bare (110)-oriented molybdenum surface, surface Mo atom (bonded to 10 Mo, and to Cl and Al of the adsorbate; 0.1 Å above the adsorbate-free surface's top heavy atom) beside intact adsorbed AlCl3, coverage 0.89 per nm² by PBEsol ΔSCF on r2SCAN+rVV10 geometries (remark: its lab check passed, but had no case like this; at best metastable, as a reacted form is lower) -> Mo 3d5/2 core-level binding energy (CLBE, Fermi-level reference, aligned to one measured peak) 227.87 eV, Mo 3d5/2 binding energy shift relative to the substrate peak -0.02 eV